Computed values

| compound | symmetry | system | functional | remark | result |
|---|---|---|---|---|---|
| PX-phase TiPbO3 | - | substitutional holmium impurity at the lead site, growth conditions most conducive to defect formation | r2SCAN with HSE06 band edges | further charges may be stable | defect formation energy E^f for a mid-gap Fermi level 0.63 eV |
| L12 ZnPt3(110) | Pm-3m, no. 221 | outermost layer PtZn, subsurface 2 Pt and, on the other side, outermost layer 2 Pt, subsurface PtZn | DFT (r2SCAN) | - | mean E_surf 1.88 J/m²; half the trace of the mean surface stress tensor (tensile positive) 1.4 N/m |
| Sn3Bi2Te6 | R-3m, no. 166 | - | r2SCAN+rVV10 | - | single-layer electron affinity 4.24 eV; layer thickness between outermost atomic planes 18.54 Å; relaxation strain of the exfoliated layer -0.3 %; interlayer spacing in the crystal 21.40 Å; shortest interlayer contact distance d_min 3.87 Å |
| Al4SiC4 | P63mc, no. 186 | (Al_Si + Si_Al) defect complex, charge: 0 | DFT (r2SCAN) | - | energy cost of swapping two nearby atoms -0.82 eV |
| Na3As | P63/mmc, no. 194 | sodium-site vacancy, 4f site at (1/3, 2/3, 0.58) | r2SCAN with HSE06 band edges | further charges may be stable | acceptor level (0/−1) above E_v 0.19 eV; acceptor level (0/−1) below E_c 0.55 eV |
| BaSb2B2O7 | R32, no. 155 | interstitial hydrogen atom | r2SCAN with HSE06 band edges | - | number of unpaired electrons in the +1 charge state 0.00; number of unpaired electrons in the 0 charge state 1; number of unpaired electrons in the -1 charge state 0.00 |
| SnMgSr(001) | Pnma, no. 62 | outermost layer Sr, subsurface Sn | DFT (r2SCAN) | - | outward displacement of the outermost Sr atoms relative to the slab centre -0.01 Å |
| rhombohedral Sb2Te3 | - | antimony-site vacancy, growth conditions most conducive to defect formation | r2SCAN+rVV10 with HSE06 band edges | - | defect formation energy E^f for a mid-gap Fermi level -0.29 eV |
| C3H6KO7P | P212121 | (100) surface, ending in KHO (out of KHO2) over HO, HO (out of HC2O), half a plane of O, P, 2 C (out of HC2O), O, H, O (out of KHO2) and H2C, from the bulk band edges | r2SCAN+rVV10 | - | E_vac − E_CBM 0.3 eV |
| ordered CdSnAs1.5P0.5(001) | C2, no. 5 | outermost layer half a plane of As, subsurface Cd, from the bulk band edges | hybrid DFT (HSE06) | - | valence band maximum below the vacuum level 4.9 eV |
| KNbO3 | Amm2 | (010) surface, ending in half a plane of O over KNbO | DFT (r2SCAN) | - | surface energy per unit area 1.0 J/m² |
| AuCu2PS4(001) | I-42m, no. 121 | outermost layer half a plane of Cu, subsurface 2 S, from the bulk band edges | hybrid DFT (HSE06) | - | valence band maximum below the vacuum level 5.2 eV |